{"compound": "tetragonal CuDyOSe", "space_group": "P4/nmm, #129", "method": "HSE06", "density [g/cm³]": 8.11, "energy above competing phases [meV/atom]": -27}
{"compound": "orthorhombic Mo4Gd4O11", "space_group": "Pbam, #55", "method": "r²SCAN", "density [g/cm³]": 8.02, "energy above competing phases [meV/atom]": -43, "cohesive energy [eV/atom]": 6.57}
{"compound": "orthorhombic Cd2MgS3", "space_group": "Cmc2_1, #36", "method": "r2SCAN+rVV10", "density [g/cm³]": 3.96, "energy above competing phases [meV/atom]": 17, "cohesive energy [eV/atom]": 3.36}
{"compound": "rhombohedral Co2Tc5", "space_group": "R-3m, #166", "method": "r²SCAN", "density [g/cm³]": 10.56, "energy above competing phases [meV/atom]": 165, "cohesive energy [eV/atom]": 5.66, "states at Fermi level [per eV per atom]": 0.98}
{"compound": "orthorhombic CoHo3Si2", "space_group": "Pnma, #62", "method": "r²SCAN", "density [g/cm³]": 7.96, "energy above competing phases [meV/atom]": 17, "states at Fermi level [per eV per atom]": 0.53}
{"compound": "antiperovskite Mn3CuN", "space_group": "Pm-3m", "method": "r²SCAN", "density [g/cm³]": 6.60, "energy above competing phases [meV/atom]": 24, "cohesive energy [eV/atom]": 4.00, "states at Fermi level [per eV per atom]": 0.29}
{"compound": "orthorhombic Pd5Hf", "space_group": "Cmmm, #65", "method": "r²SCAN", "density [g/cm³]": 12.65, "energy above competing phases [meV/atom]": -16, "cohesive energy [eV/atom]": 5.13, "states at Fermi level [per eV per atom]": 0.29}
{"compound": "chalcopyrite CuBSe2", "method": "GGA-PBEsol", "density [g/cm³]": 5.83, "energy above competing phases [meV/atom]": 32}